First-principles data

Formula & Symmetry & Case & Functional & Result \\
\hline
NaLiNb2Se6 & R32 & at 3 GPa & DFT-PBE & unit-cell parameter a 6.859 Å; lattice parameter c 16.61 Å; mass per unit volume 5.077 g cm⁻³; mean nearest-neighbor separation 2.540 Å; distance from selenium to the closest atom in its first coordination shell 2.515 Å; largest Se–ligand distance in the first coordination shell 2.756 Å \\
CdMnTe2 & Pmmm & - & revTPSS & largest local spin magnetic moment μ_spin 4.152 μB \\
spinel Ge3N4 & - & - & HSE06@PBE & calculated band gap 3.3 eV \\
Hf4S7Se & R3m & - & DFT-PBE & single-crystal elastic constant C33 91.80 GPa; single-crystal elastic constant C44 26.63 GPa; νH 0.221; speed of sound (longitudinal, polycrystalline) 3.678 km s⁻¹; isotropic aggregate VS 2.200 km s⁻¹; ΘD (elastic) 252.1 K \\
SrCaPI & Pmm2 & at 3 GPa & DFT-PBEsol & min. optical phonon freq. at Γ (imag. as negative) -42.79 cm⁻¹ \\
ZrCoCuAs & I41/amd & - & DFT-PBE & largest local spin magnetic moment μ_spin 1.220 μB \\
LaPbGe & P-6m2 & - & DFT-PBE & enthalpy of formation -0.4 eV atom⁻¹ \\
TaSe2 & P63/mmc & - & DFT (LDA) & DOS near EF (about ±0.2 eV) 0.770 states/eV per atom \\
TiPdAlAs & Pmn21 & - & DFT-r2SCAN & DOS near EF (about ±0.2 eV) 0.541 states/eV per atom \\
NbSi3C2Ge2 & P3m1 & - & PET-MAD-S 1.6 (machine-learned potential) & compression modulus 119 GPa \\
Fe2Pt3Ni3 & P4mm & - & EAM (force field) & compression modulus 187 GPa \\
beta-Li3N & P63/mmc & +2.25% biaxial strain in the (10-10) plane & r2SCAN+D3(BJ) & calculated Eg^dir 2.767 eV \\